Formula, Symmetry, Functional, Remark, Energy of mixing from CaO and MgO in the Fm-3m structure [meV/atom]
CaMg3O4, Pm-3m, LDA, doubtful: it includes the strain energy of another functional's geometry, 130.8